First-principles data

V5Cr4Fe (P4/mmm) | DFT-r2SCAN | resistivity × MFP, worst axis 13.8 ×10⁻¹⁶ Ω m² | current spin polarization -33 %